Computed values

| Crystal | Case | Functional | Remark | Shortest interfacial C-Mo bond, adsorbate C to substrate Mo [angstrom] |
|---|---|---|---|---|
| C₂H₄ on a (2×1)-O overlayer at threefold hollows on Mo(110), θ_O = 1/2 ML | molecular adsorption, coverage 0.89 nm⁻² | RPBE | a bond of the surface opens | 2.23 |